Computed values

| crystal | case | theory | remark | result |
|---|---|---|---|---|
| amorphous In-Ga-Zn oxide (In:Ga:Zn = 1:2:1) | In atom (bonded to 6 O; 3.54 Å from the defect) at interstitial H (charge +1; as a hydroxyl; nearest metals Ga at 2.5 Å, Ga at 2.5 Å, In at 2.6 Å, Ga at 2.9 Å and Ga at 3.3 Å) | r²SCAN | not checked against measurements; a learned potential made the glass; without the cell's charged background, about 0.2 eV higher per unit of positive charge; with the core hole its sign may differ | initial-state In 1s binding-energy shift (relative to its element's mean in the defect-free film) -0.20 eV; initial-state In 1s binding-energy shift (relative to the same atom without the defect) -0.06 eV |
| amorphous 4:2:3 indium-gallium-zinc oxide | In atom (bonded to 4 O and 1 H; to 5 O without the defect; 2.02 Å from the defect) at interstitial H (charge -1; as H on metal; nearest metals In at 1.8 Å, In at 2.0 Å, Ga at 2.8 Å, Zn at 3.3 Å and Zn at 3.4 Å) | r²SCAN | not checked against measurements; a learned potential made the glass; usually not the lowest form at this charge; includes a lasting rearrangement of the glass; without the cell's charged background, about 0.2 eV higher per unit of positive charge; with the core hole its sign may differ | initial-state In 1s binding-energy shift (relative to its element's mean in the defect-free film) 0.05 eV; initial-state In 1s binding-energy shift (relative to the same atom without the defect) 0.26 eV |
| amorphous 4:1:1 indium-gallium-zinc oxide | In atom (bonded to 4 O; to 5 O without the defect; 2.13 Å from the defect) at an O vacancy (charge +2; the missing O was bonded to 2 In and 1 Ga; nearest metals In at 2.1 Å, In at 2.2 Å, Ga at 2.2 Å, In at 3.2 Å and In at 3.9 Å) | r²SCAN | not checked against measurements; a learned potential made the glass; without the cell's charged background, about 0.2 eV higher per unit of positive charge; with the core hole its sign may differ | initial-state In 1s binding-energy shift (relative to its element's mean in the defect-free film) 0.30 eV; initial-state In 1s binding-energy shift (relative to the same atom without the defect) 0.47 eV |
| amorphous In-Ga-Zn oxide (In:Ga:Zn = 10:1:1) | In atom (bonded to 6 O; 2.46 Å from the defect) at interstitial H (charge -1; as a hydroxyl; nearest metals In at 2.4 Å, In at 2.5 Å, In at 2.6 Å, In at 2.9 Å and In at 3.1 Å) | r²SCAN | not checked against measurements; a learned potential made the glass; it may ionize in a larger cell; metals trap two of the electrons, and in HSE06 such forms are almost never as stable as charge +1; without the cell's charged background, about 0.2 eV higher per unit of positive charge; with the core hole its sign may differ | initial-state In 1s binding-energy shift (relative to its element's mean in the defect-free film) -0.34 eV; initial-state In 1s binding-energy shift (relative to the same atom without the defect) -0.28 eV |
| InGaZnO4 (amorphous) | In atom (bonded to 5 O and 1 H; to 6 O without the defect; 2.34 Å from the defect) at an O vacancy holding one H (charge +1; as H on metal; the missing O was bonded to 3 In and 1 Zn; nearest metals Zn at 1.8 Å, In at 2.2 Å, In at 2.3 Å, In at 2.5 Å and Zn at 3.0 Å) | r²SCAN | not checked against measurements; a learned potential made the glass; without the cell's charged background, about 0.2 eV higher per unit of positive charge; with the core hole its sign may differ | initial-state In 1s binding-energy shift (relative to its element's mean in the defect-free film) 0.45 eV; initial-state In 1s binding-energy shift (relative to the same atom without the defect) 0.49 eV |
| amorphous In-Ga oxide (In:Ga = 3:1) | In atom (bonded to 5 O; to 6 O without the defect; 3.59 Å from the defect) at an O vacancy holding one H (charge -1; as H on metal; the missing O was bonded to 4 In; nearest metals Ga at 1.6 Å, In at 2.2 Å, In at 2.3 Å, In at 2.6 Å and In at 3.7 Å) | r²SCAN | not checked against measurements; a learned potential made the glass; it may ionize in a larger cell; metals trap two of the electrons, and in HSE06 such forms are almost never as stable as charge +1; without the cell's charged background, about 0.2 eV higher per unit of positive charge; with the core hole its sign may differ | initial-state In 1s binding-energy shift (relative to its element's mean in the defect-free film) 0.12 eV; initial-state In 1s binding-energy shift (relative to the same atom without the defect) 0.17 eV |
| amorphous 1:1:2 indium-gallium-zinc oxide | In atom (bonded to 6 O; 2.71 Å from the defect) at interstitial H (charge +1; as a hydroxyl; nearest metals Zn at 2.2 Å, Zn at 2.5 Å, Zn at 2.5 Å, In at 2.7 Å and Zn at 3.1 Å) | r²SCAN | not checked against measurements; a learned potential made the glass; without the cell's charged background, about 0.2 eV higher per unit of positive charge; with the core hole its sign may differ | initial-state In 1s binding-energy shift (relative to its element's mean in the defect-free film) -0.26 eV; initial-state In 1s binding-energy shift (relative to the same atom without the defect) 0.39 eV |
| amorphous 5:1:6 indium-gallium-zinc oxide | In atom (neighbours O at 2.04, 2.08, 2.17, 2.17 and 2.27 Å; nearest metal Zn at 3.06 Å), defect-free, melt-quenched sample 1 | r²SCAN | not checked against measurements; a learned potential made the glass | initial-state In 1s binding-energy shift (relative to its element's mean in the defect-free film) -0.01 eV |
| amorphous ternary oxide containing indium and gallium in a mole ratio of 2 to 1 | In atom (bonded to 6 O; to 5 O without the defect; 2.73 Å from the defect) at interstitial H (charge +1; as a hydroxyl; nearest metals Ga at 2.4 Å, In at 2.7 Å, Ga at 2.8 Å, Ga at 3.0 Å and In at 3.2 Å) | r²SCAN | not checked against measurements; a learned potential made the glass; without the cell's charged background, about 0.2 eV higher per unit of positive charge; with the core hole its sign may differ | initial-state In 1s binding-energy shift (relative to its element's mean in the defect-free film) 0.42 eV; initial-state In 1s binding-energy shift (relative to the same atom without the defect) 0.12 eV |
| amorphous 3:1:1 indium-gallium-zinc oxide | In atom (bonded to 5 O; to 6 O without the defect; 2.37 Å from the defect) at an O vacancy (charge +2; the missing O was bonded to 4 In; nearest metals In at 2.3 Å, In at 2.4 Å, In at 2.5 Å, In at 2.6 Å and In at 3.6 Å) | r²SCAN | not checked against measurements; a learned potential made the glass; without the cell's charged background, about 0.2 eV higher per unit of positive charge; with the core hole its sign may differ | initial-state In 1s binding-energy shift (relative to its element's mean in the defect-free film) 0.84 eV; initial-state In 1s binding-energy shift (relative to the same atom without the defect) 0.73 eV |
| amorphous ternary oxide containing indium and zinc in a mole ratio of 2 to 1 | In atom (bonded to 5 O; 3.84 Å from the defect) at an O vacancy holding one H (charge -1; as H on metal; the missing O was bonded to 3 In and 1 Zn; nearest metals In at 1.8 Å, In at 2.0 Å, Zn at 2.1 Å, In at 3.2 Å and In at 3.4 Å) | r²SCAN | not checked against measurements; a learned potential made the glass; it may ionize in a larger cell; metals trap two of the electrons, and in HSE06 such forms are almost never as stable as charge +1; includes a lasting rearrangement of the glass; without the cell's charged background, about 0.2 eV higher per unit of positive charge; with the core hole its sign may differ | initial-state In 1s binding-energy shift (relative to its element's mean in the defect-free film) 0.01 eV; initial-state In 1s binding-energy shift (relative to the same atom without the defect) -0.02 eV |
| amorphous In-Ga-Zn oxide (In:Ga:Zn = 3:1:2) | In atom (bonded to 6 O; to 5 O without the defect; 2.60 Å from the defect) at interstitial H (charge -1; as a hydroxyl; nearest metals In at 2.6 Å, In at 2.6 Å, Ga at 2.7 Å, Zn at 2.8 Å and In at 3.1 Å) | r²SCAN | not checked against measurements; a learned potential made the glass; it may ionize in a larger cell; metals trap two of the electrons, and in HSE06 such forms are almost never as stable as charge +1; without the cell's charged background, about 0.2 eV higher per unit of positive charge; with the core hole its sign may differ | initial-state In 1s binding-energy shift (relative to its element's mean in the defect-free film) -0.43 eV; initial-state In 1s binding-energy shift (relative to the same atom without the defect) -0.24 eV |
| amorphous 2:1:1 indium-gallium-zinc oxide | In atom (bonded to 6 O; 2.61 Å from the defect) at interstitial H (charge -1; as a hydroxyl; nearest metals In at 2.6 Å, In at 2.6 Å, Ga at 2.6 Å, In at 3.0 Å and In at 3.1 Å) | r²SCAN | not checked against measurements; a learned potential made the glass; it may ionize in a larger cell; metals trap two of the electrons, and in HSE06 such forms are almost never as stable as charge +1; includes a lasting rearrangement of the glass; without the cell's charged background, about 0.2 eV higher per unit of positive charge; with the core hole its sign may differ | initial-state In 1s binding-energy shift (relative to its element's mean in the defect-free film) -0.04 eV; initial-state In 1s binding-energy shift (relative to the same atom without the defect) 0.21 eV |
| amorphous 1:3:2 indium-gallium-zinc oxide | In atom (neighbours O at 2.12, 2.15, 2.16, 2.24, 2.29 and 2.32 Å; nearest metal Ga at 3.02 Å; 2.46 Å from the defect) at interstitial H (charge +1; as a hydroxyl; nearest metals Zn at 2.4 Å, In at 2.5 Å, In at 2.8 Å, Ga at 2.9 Å and Zn at 2.9 Å) | r²SCAN | not checked against measurements; a learned potential made the glass; without the cell's charged background, about 0.2 eV higher per unit of positive charge; with the core hole its sign may differ | initial-state In 1s binding-energy shift (relative to its element's mean in the defect-free film) 0.33 eV; initial-state In 1s binding-energy shift (relative to the same atom without the defect) 0.33 eV |
| amorphous ternary oxide containing indium and zinc in a mole ratio of 1 to 1 | In atom (bonded to 6 O; 3.46 Å from the defect) at interstitial H (charge +1; as a hydroxyl; nearest metals Zn at 2.3 Å, Zn at 2.5 Å, In at 2.7 Å, Zn at 2.7 Å and In at 2.9 Å) | r²SCAN | not checked against measurements; a learned potential made the glass; includes a lasting rearrangement of the glass; without the cell's charged background, about 0.2 eV higher per unit of positive charge; with the core hole its sign may differ | initial-state In 1s binding-energy shift (relative to its element's mean in the defect-free film) 0.06 eV; initial-state In 1s binding-energy shift (relative to the same atom without the defect) 0.17 eV |
| amorphous In-Ga-Zn oxide (In:Ga:Zn = 5:1:3) | In atom (bonded to 6 O; 3.35 Å from the defect) at interstitial H (charge +1; as a hydroxyl; nearest metals Zn at 2.4 Å, In at 2.6 Å, Ga at 2.6 Å, In at 2.8 Å and In at 3.1 Å) | r²SCAN | not checked against measurements; a learned potential made the glass; without the cell's charged background, about 0.2 eV higher per unit of positive charge; with the core hole its sign may differ | initial-state In 1s binding-energy shift (relative to its element's mean in the defect-free film) 0.12 eV; initial-state In 1s binding-energy shift (relative to the same atom without the defect) 0.16 eV |
| amorphous 2:1:2 indium-gallium-zinc oxide | In atom (bonded to 5 O and 1 H; to 6 O without the defect; 2.24 Å from the defect) at an O vacancy holding one H (charge +1; as H on metal; the missing O was bonded to 2 In and 2 Zn; nearest metals Zn at 1.8 Å, Zn at 1.9 Å, In at 2.2 Å, In at 2.6 Å and Ga at 3.4 Å) | r²SCAN | not checked against measurements; a learned potential made the glass; without the cell's charged background, about 0.2 eV higher per unit of positive charge; with the core hole its sign may differ | initial-state In 1s binding-energy shift (relative to its element's mean in the defect-free film) 0.41 eV; initial-state In 1s binding-energy shift (relative to the same atom without the defect) 0.47 eV |
| amorphous ternary oxide containing indium and zinc in a mole ratio of 1 to 2 | In atom (with a share of the trapped electrons; neighbours O at 2.14, 2.16, 2.21 and 2.21 Å; H at 2.37 Å; nearest metal In at 3.00 Å; 2.37 Å from the defect) at an O vacancy holding one H (charge -1; as H on metal; the missing O was bonded to 2 In and 2 Zn; nearest metals Zn at 1.9 Å, Zn at 2.0 Å, In at 2.2 Å, In at 2.4 Å and Zn at 3.3 Å) | r²SCAN | not checked against measurements; a learned potential made the glass; it may ionize in a larger cell; metals trap two of the electrons, and in HSE06 such forms are almost never as stable as charge +1; without the cell's charged background, about 0.2 eV higher per unit of positive charge; with the core hole its sign may differ | initial-state In 1s binding-energy shift (relative to its element's mean in the defect-free film) 0.41 eV; initial-state In 1s binding-energy shift (relative to the same atom without the defect) 0.71 eV |
| amorphous In-Ga-Zn oxide (In:Ga:Zn = 3:2:1) | In atom (bonded to 6 O; 3.59 Å from the defect) at an O vacancy holding one H (charge +1; as H on metal; the missing O was bonded to 2 In and 2 Ga; nearest metals In at 2.0 Å, Ga at 2.3 Å, In at 2.3 Å, Ga at 2.4 Å and In at 2.9 Å) | r²SCAN | not checked against measurements; a learned potential made the glass; without the cell's charged background, about 0.2 eV higher per unit of positive charge; with the core hole its sign may differ | initial-state In 1s binding-energy shift (relative to its element's mean in the defect-free film) 0.29 eV; initial-state In 1s binding-energy shift (relative to the same atom without the defect) 0.10 eV |
| In2O3 (amorphous) | In atom (neighbours O at 2.09, 2.15, 2.21, 2.30 and 2.49 Å; H at 1.75 Å; nearest metal In at 3.12 Å; 1.75 Å from the defect) at interstitial H (charge -1; as H on metal; nearest metals In at 1.8 Å, In at 2.3 Å, In at 2.5 Å, In at 2.5 Å and In at 3.2 Å) | r²SCAN | not checked against measurements; a learned potential made the glass; usually not the lowest form at this charge; without the cell's charged background, about 0.2 eV higher per unit of positive charge; with the core hole its sign may differ | initial-state In 1s binding-energy shift (relative to its element's mean in the defect-free film) -0.09 eV; initial-state In 1s binding-energy shift (relative to the same atom without the defect) -0.11 eV |
| amorphous ternary oxide containing indium and zinc in a mole ratio of 1 to 3 | In atom (bonded to 5 O; to 6 O without the defect; 2.62 Å from the defect) at an O vacancy (charge 0; the missing O was bonded to 2 In and 2 Zn; nearest metals Zn at 1.6 Å, In at 2.0 Å, Zn at 2.2 Å, In at 2.6 Å and Zn at 2.7 Å) | r²SCAN | not checked against measurements; a learned potential made the glass; it may ionize in a larger cell; with the core hole its sign may differ | initial-state In 1s binding-energy shift (relative to its element's mean in the defect-free film) -0.23 eV; initial-state In 1s binding-energy shift (relative to the same atom without the defect) 0.17 eV |
| amorphous 2:2:1 indium-gallium-zinc oxide | In atom (bonded to 6 O; 4.00 Å from the defect) at interstitial H (charge -1; as H on metal; nearest metals Ga at 1.6 Å, In at 2.7 Å, Zn at 2.8 Å, In at 3.1 Å and Ga at 3.5 Å) | r²SCAN | not checked against measurements; a learned potential made the glass; usually not the lowest form at this charge; includes a lasting rearrangement of the glass; without the cell's charged background, about 0.2 eV higher per unit of positive charge; with the core hole its sign may differ | initial-state In 1s binding-energy shift (relative to its element's mean in the defect-free film) 0.46 eV; initial-state In 1s binding-energy shift (relative to the same atom without the defect) 0.28 eV |
| amorphous ternary oxide containing indium and gallium in a mole ratio of 1 to 2 | In atom (bonded to 6 O; to 5 O without the defect; 3.06 Å from the defect) at interstitial H (charge -1; as a hydroxyl; nearest metals Ga at 2.3 Å, Ga at 2.5 Å, In at 2.7 Å, Ga at 2.9 Å and In at 3.1 Å) | r²SCAN | not checked against measurements; a learned potential made the glass; metals trap two of the electrons, and in HSE06 such forms are almost never as stable as charge +1; without the cell's charged background, about 0.2 eV higher per unit of positive charge; with the core hole its sign may differ | initial-state In 1s binding-energy shift (relative to its element's mean in the defect-free film) 0.44 eV; initial-state In 1s binding-energy shift (relative to the same atom without the defect) 0.19 eV |